Simulation summary

Formula & Space group & System & Functional & Remark & Formation energy [eV] \\
\hline
TaNbO₅ & Pmc2₁ & neutral V(O) defect (next to 1 Nb and 1 Ta), 28 atoms per supercell, pure elements as reference & SevenNet-0 (machine-learned potential) & - & 4.35 \\
ordered Sc₀.₅In₀.₅N & R3̄m & neutral In(Sc) defect, 28 atoms per supercell, pure elements as reference & DFT-LDA & doubtful: it includes the strain energy of another functional's geometry & 4.80 \\